Calculated properties

| compound | case | theory | remark | result |
|---|---|---|---|---|
| gaseous HfCl3(hmds) | name: (bis(trimethylsilyl)amido)trichlorohafnium | G0W0@ωB97X-D3(BJ)//ωB97X-D3(BJ) | not checked against measurements | EB of occupied level 13 (numbered from the HOMO, degenerate levels grouped) 13.6 eV; EB of occupied level 14 (numbered from the HOMO, degenerate levels grouped) 14.0 eV; EB of occupied level 15 (numbered from the HOMO, degenerate levels grouped) 14.4 eV; EB of occupied level 16 (numbered from the HOMO, degenerate levels grouped) 14.9 eV; EB of occupied level 17 (numbered from the HOMO, degenerate levels grouped) 15.1 eV; EB of occupied level 18 (numbered from the HOMO, degenerate levels grouped) 15.6 eV |
| gaseous SnMe2(OH) | name: hydroxodimethyltin | G0W0@ωB97X-D3(BJ)//ωB97X-D3(BJ) | not checked against measurements | EB of occupied level 13 (numbered from the HOMO, degenerate levels grouped) 16.5 eV; EB of occupied level 14 (numbered from the HOMO, degenerate levels grouped) 22.2 eV; EB of occupied level 15 (numbered from the HOMO, degenerate levels grouped) 22.5 eV; EB of occupied level 16 (numbered from the HOMO, degenerate levels grouped) 29.5 eV |